DFT results

| crystal | symmetry | case | method | result |
|---|---|---|---|---|
| CaMgSbI | - | sheet | HSEsol | theoretical minimum vertical band gap 2.743 eV |
| Ba2SrMgSe4 | P2/m | - | MACE-MPA-0 (machine-learned potential) | mean atomic volume 31 Å3/atom |